Calculated properties

r2SCAN run on NbLa3Sb5 in #189 finished: energy of formation = -1.1 eV/atom
r2SCAN run on hexagonal InNi2 in #194 finished: energy of formation = 0.0 eV/atom
r2SCAN run on UAsP in P4/nmm finished: energy of formation = -0.9 eV/atom
r2SCAN run on KTlF4 in P21/m finished: energy of formation = -2.4 eV/atom
PBE run on Mg4N2Te in #227 finished: energy of formation = -0.6 eV/atom
r2SCAN run on Be3Cl2F4 in #15 finished: energy of formation = -2.9 eV/atom
r2SCAN run on La2BaO4 in #194 finished: energy of formation = -3.4 eV/atom
r2SCAN run on HgNi4Np in #216 finished: energy of formation = -0.2 eV/atom
r2SCAN run on GaHg2TlSe4 in #114 finished: energy of formation = -0.5 eV/atom
PBE run on Cu2PrGe2 in #139 finished: energy of formation = -0.5 eV/atom
r2SCAN+U+rVV10 run on Fe2Tl3Cl9 in #194 finished: energy of formation = -1.2 eV/atom
r2SCAN+rVV10 run on PdNa2Br6 in #162 finished: energy of formation = -0.8 eV/atom
PBE run on NiCoS4 in P21/c finished: energy of formation = -0.3 eV/atom
r2SCAN+rVV10 run on CuAu-ordered GaAlAs2 in P-4m2 finished: energy of formation = -0.5 eV/atom
r2SCAN run on Fe5Co7Si8 in Pm finished: energy of formation = -0.4 eV/atom
r2SCAN run on PbIrZrLi in #216 finished: energy of formation = -0.6 eV/atom